At the DFT (PBEsol) level, substitutional germanium on the carbon site in B1 zirconium(IV) carbide (substitution level 1/16) shows an average DOS within approximately ±0.4 eV of the Fermi level of 0.172 states/eV per atom.
According to DFT (r2SCAN), a neutral O interstitial in Ba4Ni in Fdd2 (30-atom cell) has an average DOS within approximately ±0.4 eV of the Fermi level of 0.927 states/eV per atom.
According to DFT (PBEsol), neutral antisite boron on the nickel sublattice in hafnium nickel boride HfNi₂B₂ in I4/mmm (25-atom supercell) has an average DOS within approximately ±0.4 eV of the Fermi level of 0.513 states/eV per atom.
According to hybrid DFT (HSE06), cobalt on a lattice site in γ-elemental iron (12.5% Co substitution) has an average DOS within approximately ±0.4 eV of the Fermi level of 0.652 states/eV per atom, a spin polarisation near the Fermi level of -65.60 %, a net spin magnetic moment per cell of 23.36 Bohr magnetons and a largest atomic spin magnetic moment of 3.183 Bohr magnetons.
At the DFT (PBEsol) level, substitutional iron on the nickel site (8-fold site) in Ti₃Ni₄ intermetallic in R3̄ (substitution level 1/16) shows an average DOS within approximately ±0.4 eV of the Fermi level of 0.868 states/eV per atom.
According to DFT (PBEsol), TiRh₆Al₅ intermetallic in Cmmm has an average DOS within approximately ±0.4 eV of the Fermi level of 0.479 states/eV per atom, a GH of 82.72 GPa, a Young's modulus (Voigt–Reuss–Hill average) of 219.7 GPa, a Hill-averaged Poisson ratio of 0.328, a longitudinal sound velocity vl (polycrystalline) of 6.245 km/s and a vt (polycrystal) of 3.161 km/s.
At the HSE06+D3(BJ) level, ZrPt2S2Se4 in P3m1 shows an average DOS within approximately ±0.4 eV of the Fermi level of 0.087 states/eV per atom.
At the WC level, a neutral Ru vacancy in Y2RuCoSi2 in P-4m2 (24-atom cell) shows an average DOS within approximately ±0.4 eV of the Fermi level of 0.664 states/eV per atom.
At the hybrid DFT (HSE06) level, substitutional antimony on the tin site in Ti₃Sn intermetallic in Pm3̄n (substitution level 1/8) shows an average DOS within approximately ±0.4 eV of the Fermi level of 1.053 states/eV per atom.
According to WC, Hf₃PdCu₂Zn₃ intermetallic in P6̄2m has an average DOS within approximately ±0.4 eV of the Fermi level of 0.668 states/eV per atom.
According to DFT (PBEsol), a neutral magnesium monovacancy (8-fold site) in Mg₆IrBi₂ intermetallic in P31m (27-atom supercell) has an average DOS within approximately ±0.4 eV of the Fermi level of 0.344 states/eV per atom.
According to DFT (r2SCAN), the scandium carbide Sc₃C₂ in P3̄m1 has an average DOS within approximately ±0.4 eV of the Fermi level of 0.347 states/eV per atom.
At the HISS level, hafnium disilicide (HfSi₂) in C2/c shows an average DOS within approximately ±0.4 eV of the Fermi level of 0.200 states/eV per atom.
According to DFT (r2SCAN), SrCaBi6 in P4/mmm (remark: doubtful) has an average DOS within approximately ±0.4 eV of the Fermi level of 0.529 states/eV per atom.
According to TASK, a neutral In-on-Au antisite (next to 1 Bi, 6 In and 1 Sn) in Au2In2SnBi in R3m (24-atom cell) has an average DOS within approximately ±0.4 eV of the Fermi level of 0.368 states/eV per atom.
According to vdW-DF2, Hf5TiCuTe2 in Amm2 has an average DOS within approximately ±0.4 eV of the Fermi level of 0.656 states/eV per atom.
At the r²SCAN+SOC level, neutral interstitial arsenic in Th3P4-type Pa₃As₄ (28-atom supercell) shows an average DOS within approximately ±0.4 eV of the Fermi level of 1.518 states/eV per atom.
At the DFT (PBEsol) level, Ti5Pt3 in P-4m2 shows an average DOS within approximately ±0.4 eV of the Fermi level of 0.884 states/eV per atom.
According to r²SCAN+rVV10, the zirconium titanium niobium nitride Zr₃Ti₃NbN₇ in Cm has an average DOS within approximately ±0.4 eV of the Fermi level of 0.382 states/eV per atom.
According to rMS-RPBEl, substitutional gadolinium on the yttrium site in Y₃Pt₂Au₃ intermetallic in P31m (substitution level 1/9) has an average DOS within approximately ±0.4 eV of the Fermi level of 0.544 states/eV per atom, a spin polarisation near the Fermi level of 1.56 %, a net spin magnetic moment per cell of 7.247 Bohr magnetons and a largest atomic spin magnetic moment of 6.870 Bohr magnetons.
At the HISS level, HfIrRh₂ intermetallic in P4/mmm shows an average DOS within approximately ±0.4 eV of the Fermi level of 0.475 states/eV per atom.
At the mBEEF level, a neutral scandium monovacancy (4-fold site) in magnesium yttrium scandium selenide MgYSc₄Se₈ in R3m (28-atom supercell) shows an average DOS within approximately ±0.4 eV of the Fermi level of 0.315 states/eV per atom.
According to mBEEF, Te substituting for P in NiAs-type AlP in P63/mmc (1 in 18) has an average DOS within approximately ±0.4 eV of the Fermi level of 0.065 states/eV per atom.
According to DFT (r2SCAN), BaPt3 in R-3m has an average DOS within approximately ±0.4 eV of the Fermi level of 0.447 states/eV per atom.
At the HSE12 level, substitutional strontium on the barium site in BaIn₄Ga₃ intermetallic in P4/mmm (substitution level 1/4) shows an average DOS within approximately ±0.4 eV of the Fermi level of 0.271 states/eV per atom.
According to optB86b-vdW, Zr2MoGe2 in P4/mbm has an average DOS within approximately ±0.4 eV of the Fermi level of 0.397 states/eV per atom.
At the r²SCAN+SOC level, neutral interstitial silver in Au₃Ag₂ intermetallic in P4/m (30-atom supercell) shows an average DOS within approximately ±0.4 eV of the Fermi level of 0.254 states/eV per atom.
According to DFT (PBEsol), Fe₈Pt₃Ni intermetallic in Pmmm has an average DOS within approximately ±0.4 eV of the Fermi level of 1.114 states/eV per atom, a spin polarisation near the Fermi level of -26.03 % and a largest atomic spin magnetic moment of 2.726 Bohr magnetons.
At the BEEF-vdW level, substitutional arsenic on the germanium site in manganese copper germanide Mn₃Cu₄Ge₂ in P6̄2m (substitution level 1/6) shows an average DOS within approximately ±0.4 eV of the Fermi level of 0.552 states/eV per atom, a spin polarisation near the Fermi level of -27.54 % and a largest atomic spin magnetic moment of 3.142 Bohr magnetons.
According to HSEsol, a neutral N vacancy (site 1 of 3) in Ta4WC2N3 in P3m1 (40-atom cell) has an average DOS within approximately ±0.4 eV of the Fermi level of 0.216 states/eV per atom.
According to hybrid DFT (HSE06), a neutral palladium monovacancy (next to 7 Ga, 1 Hf and 6 Pd) in HfPd₃Ga₂ intermetallic in P3̄m1 (36-atom supercell) has an average DOS within approximately ±0.4 eV of the Fermi level of 0.343 states/eV per atom.
According to DFT (PBEsol), zirconium dodecaboride (ZrB₁₂) in Fm3̄m has an average DOS within approximately ±0.4 eV of the Fermi level of 0.100 states/eV per atom.